| formula | case | method | remark | shift in carbon 1s binding energy from that of carbon bonded to H, 2 C and Hf in gaseous cyclopentadienyltris(dimethylamido)hafnium [eV] |
|---|---|---|---|---|
| α-cristobalite SiO₂(101) surface with 4.9 single silanol groups per nm² | C atom (in C7H12HfNS; bonded to H, 2 C and Hf; one of 5 alike) of the adsorbed product of the step O-Hf(C5H5)(NMe2)2* + H2S → O-Hf(C5H5)(NMe2)(SH)* + HNMe2 (earlier: HfCp(NMe2)3 binds at O-H and loses NMe2 as HNMe2), adsorption density 0.61 nm⁻² | PBEsol ΔSCF on r2SCAN+rVV10 geometries | not checked against measurements; the product may have lower forms | 0.44 |